First-principles data

Compound, Method, Remark, "ΔE_seg (reference: most stable solute site in bulk Mo, negative = segregation favored) [eV]"
oxygen migration along a Σ5 [001](210) symmetric tilt grain boundary of bcc-Mo, RPBE, the same calculation in r2SCAN missed its lab check, -2.52